Formula  Symmetry  Functional  Density [g/cm³]  Energy above the convex hull of competing phases [meV/atom]  Cohesive energy Ec [eV per atom]  Density of states at the Fermi level [per eV per atom]  observed
Ru2Be17  R-3m  r2SCAN meta-GGA  3.61  10  4.26  0.27  Ru2Be17 (phase not stated): density 3.54 g/cm³ (X-ray density)
Ag2NbTaTe5  P3m1  r2SCAN+rVV10  7.95  124  4.00  0.49  -